First-principles data

Cu (fcc) sigma-7 (321)[1̄11] symmetric tilt grain boundary with O solute, one solute atom per 0.96 nm²; PBEsol (remark: the same calculation in r2SCAN missed its lab check); segregation energy from an interstitial site in bulk Cu (negative if bound) (most stable site) -0.96 eV